Computed values

crystal	symmetry	method	result	experimental value
cobalt(II) hexafluoroantimonate	P-1, #2	r2SCAN+U+rVV10	band gap pressure coefficient -42.5 meV/GPa; calculated hydrostatic deformation potential of the gap (dE_g/dlnV) 1.19 eV; calculated dE_g^dir/d ln V 1.18 eV; relative change in magnetic moment per unit volumetric strain, (dM/M)/(dV/V) -0.01; bulk modulus 27.9 GPa	-
Be1 O3 Zn2	Imm2, #44	DFT (r2SCAN)	band gap pressure coefficient 14.7 meV/GPa; calculated hydrostatic deformation potential of the gap (dE_g/dlnV) -2.44 eV; calculated dE_g^dir/d ln V -2.44 eV; bulk modulus 166 GPa	-
As1 Se2	C2/m, #12	r2SCAN+rVV10	band gap pressure coefficient -54.1 meV/GPa; calculated hydrostatic deformation potential of the gap (dE_g/dlnV) 1.24 eV; calculated dE_g^dir/d ln V 3.25 eV; bulk modulus 22.9 GPa	-
Au1 La1 O3	Pbcm, #57	DFT (r2SCAN)	band gap pressure coefficient 15.2 meV/GPa; calculated hydrostatic deformation potential of the gap (dE_g/dlnV) -1.70 eV; calculated dE_g^dir/d ln V -1.69 eV; bulk modulus 111 GPa	-
H4 Mg1 Sr1	Cmc21, #36	DFT (r2SCAN)	band gap pressure coefficient -54.2 meV/GPa; calculated hydrostatic deformation potential of the gap (dE_g/dlnV) 2.12 eV; calculated dE_g^dir/d ln V 2.00 eV; bulk modulus 39.1 GPa	-
PbZrO4	I41/a	DFT (r2SCAN)	band gap pressure coefficient 32.8 meV/GPa; calculated hydrostatic deformation potential of the gap (dE_g/dlnV) -5.56 eV; calculated dE_g^dir/d ln V -5.56 eV; bulk modulus 169 GPa	-
calcium magnesium silicide	P-62m, #189	DFT (r2SCAN)	band gap pressure coefficient -16.9 meV/GPa; calculated hydrostatic deformation potential of the gap (dE_g/dlnV) 0.90 eV; calculated dE_g^dir/d ln V 0.90 eV; bulk modulus 53.4 GPa	-
Ag1 Br3 Ga1 I1	P1, #1	r2SCAN+rVV10	band gap pressure coefficient -89.1 meV/GPa; calculated hydrostatic deformation potential of the gap (dE_g/dlnV) 1.12 eV; calculated dE_g^dir/d ln V 1.43 eV; bulk modulus 12.5 GPa	-
C16H14O10	P-1	r2SCAN+rVV10	band gap pressure coefficient -118 meV/GPa; calculated hydrostatic deformation potential of the gap (dE_g/dlnV) 1.89 eV; calculated dE_g^dir/d ln V 2.16 eV; bulk modulus 16.0 GPa	-
Ba3SrNb2O9	P-3m1	DFT (r2SCAN)	band gap pressure coefficient 4.1 meV/GPa; calculated hydrostatic deformation potential of the gap (dE_g/dlnV) -0.38 eV; calculated dE_g^dir/d ln V -1.01 eV; bulk modulus 92.6 GPa	-
TeO2	Ima2	DFT (r2SCAN)	band gap pressure coefficient -54.4 meV/GPa; calculated hydrostatic deformation potential of the gap (dE_g/dlnV) 1.57 eV; calculated dE_g^dir/d ln V 1.49 eV; bulk modulus 28.9 GPa	TeO2 (paratellurite, P41212): bulk modulus = 43.7 GPa (298 K, adiabatic)
Ca6Te5Se	C2/m	r2SCAN+rVV10	band gap pressure coefficient -64.7 meV/GPa; calculated hydrostatic deformation potential of the gap (dE_g/dlnV) 2.80 eV; calculated dE_g^dir/d ln V 1.38 eV; bulk modulus 43.2 GPa	-